Simulation summary

## surface-hydroxylated (-111)-oriented monoclinic HfO2 carrying 2.3 terminally bound and 2.3 bridged OH per nm², reaction Mo(CO)6 → MoC6O6* (in which the surface's O-H bond parts), in-plane cell area 1.31 nm², pressure of the gas 10 Pa
transition-state theory on ωB97M-V//r²SCAN+rVV10 results
remark: r2SCAN+rVV10 missed its lab check on sticking probabilities; the product can fall back, so it assumes a further step that takes 1 s
lg(r_net / s⁻¹) per site, competing pathways excluded, T = 150 °C: -4.8
lg(r_net / s⁻¹) per site, competing pathways excluded, T = 250 °C: -6.8
lg(r_net / s⁻¹) per site, competing pathways excluded, T = 350 °C: -8.1
lg(r_net / s⁻¹) per site, competing pathways excluded, T = 450 °C: -9.1